Computed values

Ga3InBa2Ge4 (P-4m2, tetragonal) was studied in DFT-r2SCAN, where its absorption cross section per unit volume of a small sphere in water from 400 to 700 nm equals 11 μm²/μm³ and its absorption cross section per unit volume of a small sphere in water from 700 to 1350 nm equals 4.9 μm²/μm³. Y4N2Te3 (P21/c) was studied in r2SCAN+rVV10 shifted to the HSE06 gap, where its computed absorption onset relative to the band gap equals 0.35 eV, its photon energy at which the direct absorption coefficient reaches 10 μm⁻¹ equals 3.05 eV, its absorption coefficient at 589 nm from direct transitions equals 0.00 per μm and its ideal solar conversion efficiency of a 0.5 micron thick PV cell without phonon-assisted absorption equals 9.2 %. Within r2SCAN+rVV10, SmPr2Na3Se6 (C2/m, monoclinic) is found to have a hole effective mass mh* normal to the (001) plane of 0.66 m_0, a hole effective mass along [010] of 1.6 m_0 and a hole effective mass along the a axis of 1.6 m_0. Cd2Gd (P6/mmm, hexagonal) was studied in DFT-r2SCAN, where its absorptive part of the interband relative permittivity at 3 eV equals 9.6 and its absorptive part of the interband relative permittivity at 5 eV equals 7.4. Al11O15N (P1, triclinic) was studied in DFT-r2SCAN, where its bulk modulus B0 equals 220 GPa. Within r2SCAN+rVV10, Cu2SeBr3 (C2/m) is found to have a Cu 3d PDOS at EF (states/eV/Cu atom) of 0.63, a Se 4p PDOS at EF (states/eV/Se atom) of 0.26 and a Br 4p PDOS at EF (states/eV/Br atom) of 0.34. Within DFT-r2SCAN, Al2MnTi (Cmcm, orthorhombic) is found to have a ΔHf of -0.25 eV atom⁻¹. Au2Rb6CsO (P1, triclinic) was studied in DFT-r2SCAN, where its computed Eg^SOC equals 0.00 eV. Ta3Fe2Ru (P4/mmm) was studied in DFT-r2SCAN, where its ΔHf equals -0.19 eV atom⁻¹. K2AgRhBr6 (P-3m1) was studied in r2SCAN with spin–orbit coupling, where its valence-band spin splitting equals 0.00 meV, its spin-splitting parameter α of the valence band equals 0.00 eV Å, its conduction band spin-splitting energy equals 0.00 meV and its conduction-band spin-splitting coefficient α equals 0.00 eV Å. Within DFT-r2SCAN, YScRhIr (F-43m) is found to have an absorptive part of the interband relative permittivity at 0.5 eV of 135, an absorptive part of the interband relative permittivity at 0.75 eV of 71, an absorptive part of the interband relative permittivity at 1 eV of 47, an absorptive part of the interband relative permittivity at 1.25 eV of 25, an absorptive part of the interband relative permittivity at 1.5 eV of 18 and an absorptive part of the interband relative permittivity at 2 eV of 9.7. Cu5Ni6As (Immm, orthorhombic) was studied in DFT-r2SCAN, where its reflectance at 450 nm equals 53 %, its reflectance at 550 nm equals 60 %, its reflectance at 633 nm equals 63 % and its reflectance at 650 nm equals 63 %. Within DFT-r2SCAN, Mg3RhIn (Cmcm) (remark: metallic, and in good metals electrons carry most of the heat) is found to have a B/G of 2.45, a longitudinal sound velocity of 4.67 km/s, a S-wave velocity VS of 2.40 km/s, a mean sound velocity vm of 2.69 km/s, a T_Debye of 297 K and a theoretical minimum κL of 0.73 W/m-K. Within DFT-r2SCAN, PtCa3LiO6 (R-3c, rhombohedral) is found to have an atomic volume of 12.0 Å^3/atom. Within DFT-r2SCAN, hafnium disilicide (P6_222, hexagonal) is found to have an absorptive part of the interband relative permittivity at 3 eV of 21 and an absorptive part of the interband relative permittivity at 5 eV of 16. Ba2CePaN4 (P2/m) was studied in DFT-r2SCAN, where its site-resolved magnetic moment (Ce) equals 0.17 Bohr magnetons.